Simulation summary

At the DFT-PBEsol level, rock-salt PbTe (biaxially strained by +0.5% in the (001) plane) shows a calculated smallest direct gap of 0.669 eV. Experiment gives unstrained PbTe (rocksalt, Fm-3m) a smallest direct gap of 0.32 eV (300 K, direct). At the DFT-PBE level, In$_{4}$P$_{3}$As (R$\bar{3}$m) (remark: doubtful: it includes the strain energy of another functional's geometry) shows a formation energy of 0.00 eV/atom. At the PBE+D3(BJ) level, WMoSe$_{4}$ (C2/m) (uniaxial strain ε = -4.5% along [010]) shows a volume of 19.2 Å³/atom. According to DFT-r2SCAN, Zr2HfS6 (P-3m1) (remark: without LO-TO splitting) has a highest zone-center phonon of 288 cm-1.